We ran r²SCAN on Li2Lu2STe3 (C2, no. 5) and found that its electron band mass is 0.77 mₑ.
We ran HSE06 on Na2MnGeS4 (I-4) and found that its electron band mass is 0.82 mₑ.
We ran r²SCAN on BaVZnF6 (P312, no. 149) and found that its electron band mass is 0.56 mₑ.
We ran LMBJ on Ba2MgAlBO6 (R3m) and found that its electron band mass is 0.57 mₑ.